- SnS2, sheet, +3% biaxial strain in its plane: PBE+D3(BJ) energy difference ΔE with respect to the unstrained lattice 17.97 meV/atom, mean in-plane 2D stress (positive = tensile) 2.375 N/m